With r²SCAN, we obtain for Cu3VSe2S2 [Cmm2] (remark: doubtful: it includes the strain energy of another functional's geometry) an E_mix (ref. Cu3VS4 and Cu3VSe4, both P-43m) of -2.508 meV/atom.